First-principles data

Task: estimate the DFT (r2SCAN) result for a (001)-oriented surface of NaCl-type neptunium arsenide (5.7 Å thick layer).
Answer: density of states within about 0.2 eV of the Fermi level 0.265 states/eV per atom, spin polarisation near the Fermi level 85.89 % and largest spin moment on one atom 3.689 μB